First-principles data

copper iron selenide [P3m1], ε_biax = +1.5% in the (0001) plane, all other strains zero; LDA; D(E) averaged from about 0.2 eV below to about 0.2 eV above EF 1.169 states/eV per atom; Fermi velocity averaged over the Fermi surface 1.762 10⁵ m/s; spin polarization near EF -41.15 %; largest local spin magnetic moment μ_spin 3.074 μB
Ge₃Ni₄Pt₄Si₅ [Pm]; revTPSS; D(E) averaged from about 0.4 eV below to about 0.4 eV above EF 0.285 states/eV per atom